DFT results

monoclinic HfO2 [P21/c], C on O's site next to F on O's site, in its lowest form at each charge by r2SCAN meta-GGA (remark: not checked against measurements) → lowest principal value of the elastic dipole (positive if it expands the crystal) (charge -1, Fermi level at the valence band top) 5.7 eV, middle principal value of the elastic dipole (positive if it expands the crystal) (charge -1, Fermi level at the valence band top) 7.5 eV, highest principal value of the elastic dipole (positive if it expands the crystal) (charge -1, Fermi level at the valence band top) 13.4 eV
pristine tungsten (110) substrate, surface W atom (bonded to 10 W, and to Hf of the adsorbate; 0.1 Å below the adsorbate-free surface's top heavy atom) beside intact adsorbed Hf(OMe)4, coverage 0.88 per nm² by r²SCAN+rVV10 → shortest bond length W-W 2.62 Å, longest bond length W-W 3.32 Å, bond length W-Hf (to the adsorbate) 2.76 Å
initially bare AlN(10-10) with 2.2 N per nm² removed and 3 Cl put in place of each, 0.93 nm² cell by RPBE//r²SCAN+rVV10 → shift of the vacuum level from the unmodified surface (against the potential deep in the slab) 1.75 eV
LuSi (lutetium monosilicide) [No. 63], lutetium-on-silicon-site plus silicon monovacancy pair by DFT (PBEsol) (remark: not checked against measurements) → binding energy (positive if they attract) (Si vacancy and Lu on Si's site) 1.51 eV
hydroxylated (101) surface of α-cristobalite SiO$_2$, 4.9 OH nm⁻², all single silanols, reaction O-SiH2(NEt2)* + H2O + H2O → O-SiH2(OH)* + HNEt2 + H2O (co-reactant's ligand exchange; following O-H* + SiH2(NEt2)2 → O-SiH2(NEt2)* + HNEt2; the grafted Si is bonded to one O of the surface), 1.63 nm² cell by ωB97M-V//r²SCAN+rVV10 with a CCSD(T) cluster correction (remark: r2SCAN+rVV10 missed its lab check on barriers; a higher saddle may lie on the way) → activation barrier (from the adsorbed state) 1.16 eV, transition-state energy (relative to the separated reactants) 0.14 eV, reverse barrier (from an intermediate) 1.24 eV
beta-trisilicon tetranitride, N-site S ($\mathrm{S_{N}}$), on the N site with 3 Si neighbours at a mean 1.74 Å, net spin 1 μB at charge -2 and 0 μB at charge -3, in a metastable form at charge -3 by DD-r²SCAN (remark: it has rearranged away from the named sites; one charge is never the lowest (negative U)) → transition level above valence band (-2/-3) 5.23 eV, transition level below conduction band (-2/-3) 1.72 eV
amorphous InGaZnO$_4$ cooled from the melt at 3 K/ps, Zn atom (bonded to 4 O at 1.90 to 2.12 Å), defect-free, quenched sample 7 by HSE06 on r²SCAN geometries (remark: such values missed their lab check; a learned potential made the glass) → quadrupole coupling C_Q of ⁶⁷Zn 23.5 MHz
gaseous RuOI⁻, quintet, anion of: iodooxoruthenium by ωB97M-V//ωB97X-D3(BJ) (remark: the singlet is spin-contaminated, so the true gap may differ much) → electronic energy of the singlet relative to the quintet 0.44 eV
gas-phase reaction GaMe(OH)2 → Ga(OH)2 + Me by a collision-limit estimate on ωB97M(2)//PBE0-D3(BJ) (remark: not checked against measurements) → log10 of an upper bound on the high-pressure rate constant in s⁻¹ (200 °C) -17.8, log10 of an upper bound on the high-pressure rate constant in s⁻¹ (300 °C) -11.6, log10 of an upper bound on the high-pressure rate constant in s⁻¹ (400 °C) -7.2
wurtzite GaN [P63mc], F on N's site, charge 0, atom: N with 4 Ga at 1.91 to 1.97 Å, 3.4 Å from the defect by PBEsol ΔSCF on r²SCAN geometries (remark: such values missed their lab check) → core-level N 1s binding-energy shift (relative to the perfect crystal) 0.23 eV
amorphous Ta$_2$O$_5$ with 4.7 OH per 100 Å² of surface, reaction O-H* + HfCl4 → O-HfCl3* + HCl at a full inhibitor layer of aniline (bound by aniline + OH* → C6H6N* + H2O; 3.9 per nm²), less one molecule per cell,, 1.27 nm² cell, gas at 10 Pa by transition-state theory on optB88-vdW//r²SCAN+rVV10 (remark: not checked against measurements; one patch of a glass that a learned potential made; the slab has a lower form; with estimated vibrations) → Arrhenius activation energy of the reaction from the adsorbed state (250 °C) 0.83 eV, log10 of the rate constant of the reaction from the adsorbed state in s⁻¹ (250 °C) 5.1, log10 of the reverse rate constant in s⁻¹ (250 °C) 8.3, log10 of the reaction probability per collision (250 °C) -1.7
the reaction NH3* → NH2* + H* on Al-terminated RuAl(100) by RPBE//rev-vdW-DF2 (remark: not checked against measurements) → reaction energy (each species adsorbed separately) -0.35 eV
aqueous-phase oxidation of SiHF$_2$-SiH$_3$ (a model cluster for silicon) by HO$_2$⁻ at the Si-Si bond, 3 further explicit waters, etchant at 1 mol/L, multistep oxidation by ωB97M-V/C-PCM//B3LYP-D4 (remark: this method missed its lab check; another path, with a much lower barrier, may be taken instead) → Gibbs energy barrier at 25 °C (largest rise from the reactants or any minimum reached first) 39.9 kJ/mol, log10 of the Eyring rate per bond in s⁻¹ (25 °C, 1 mol/L of etchant) 5.8
cubic boron monoarsenide, B-site Co ($\mathrm{Co_{B}}$) by HSE06 hybrid DFT (remark: this method missed its lab check on levels) → emission width at 300 K (electron capture at charge 0) 0.23 eV
isolated slab with 5 metal-atom layers built from bulk P21/c Hf$_{0.5}$Zr$_{0.5}$O$_2$ in the (-111) orientation, Hf and Zr in alternate planes, at +1.5% biaxial strain, bare by r²SCAN+rVV10 (remark: not checked against measurements) → mean bond length in cation layer 1 (counted from the surface, mean of both faces) 2.125 Å, mean bond length in cation layer 2 (counted from the surface, mean of both faces) 2.143 Å, mean bond length in cation layer 3 (counted from the surface, mean of both faces) 2.142 Å
the reactant complex of the gas-phase ligand exchange NbCl5 + AlH(CH3)2 → NbHCl4 + Al(CH3)2Cl, singlet by PW6B95-D3(BJ)//ωB97X-D3(BJ) (remark: not checked against measurements) → enthalpy at 298 K relative to the separated reactants -80.5 kJ/mol